1. delafossite YCuO2 (space group R-3m, rhombohedral), Hf atom occupying a Cu lattice site, site fraction 1/7: DFT (PBEsol) (remark: doubtful) calculated largest energy gap near the Fermi level 0.555 eV; vs experimental value: undoped YCuO2 (phase not stated): optical gap 3.5 eV
2. Pd5InSe (space group P4/mmm, tetragonal): vdW-DF density of states N(E) averaged over approximately E_F ± 0.4 eV 0.424 states/eV per atom
3. Ti2Co3Al3 (space group P4mm, tetragonal), Pb atom occupying an Al lattice site (12-fold site), site fraction 1/12: DFT (PBEsol) density of states N(E) averaged over approximately E_F ± 0.4 eV 0.651 states/eV per atom
4. Ag2CdSiS2Se2 (space group P1): DFT (PBEsol) calculated band-gap energy 0.63 eV
5. Zr4Ir4Cu4Al3Ga (space group P-43m, cubic): DFT (PBEsol) mean atomic volume 15.3 Å³/atom
6. Ca9Ag18Cd2Ga16 (space group I4mm), close pair: DFT (PBEsol) density of states N(E) averaged over approximately E_F ± 0.4 eV 0.482 states/eV per atom
7. MgRh2Pt (space group P4/mmm, tetragonal), Cd atom occupying a Mg lattice site, site fraction 1/8: r2SCAN meta-GGA cell length a 3.880 Å, c 3.884 Å, ⟨d_NN⟩ (dopant site, 12-fold coordination) 2.773 Å, change in average atomic volume 0.715 %
8. Ca2MgSe3 (100) surface (space group Immm, orthorhombic), 6.1 Å thick: HSE06 hybrid DFT CBM depth below vacuum 3.39 eV
9. La3Ni3Ge2 (space group Cmcm, orthorhombic): optB88-vdW density of states N(E) averaged over approximately E_F ± 0.4 eV 0.823 states/eV per atom
10. BaSrPd2P2 (11-20) surface (space group P-3m1, trigonal), 6.2 Å thick: DFT (PBEsol) surface energy σ 1.05 J/m2
11. MgZn4S3Te2 (space group R3m, rhombohedral): HSE06 hybrid DFT calculated largest energy gap near the Fermi level 1.320 eV, calculated gap between the highest occupied and lowest unoccupied levels 1.320 eV
12. BiSb5SeTe8 (space group Cm, monoclinic): HSE06+D3 calculated band-gap energy 0.57 eV
13. Ba3NiO4 (space group R-3c, rhombohedral), Cd atom occupying a Ni lattice site, site fraction 1/4: BEEF-vdW net μ_spin per cell 6 μB, maximum atom-resolved spin moment 1.273 μB
14. CsCo2P2 (space group I4/mmm, tetragonal): DFT (PBEsol) cell length a 3.642 Å, c 14.28 Å, mass density 5.483 g cm⁻³, mean NN distance 2.442 Å, shortest interatomic distance d_min 2.176 Å
15. Sc6Ga2N (space group Fm-3m), (111) surface, 5.0 Å film: SOGGA density of states N(E) averaged over approximately E_F ± 0.2 eV 1.353 states/eV per atom
16. BaH4O3 (space group Pmc21, orthorhombic): HSEsol calculated largest energy gap near the Fermi level 5.916 eV, calculated gap between the highest occupied and lowest unoccupied levels 5.916 eV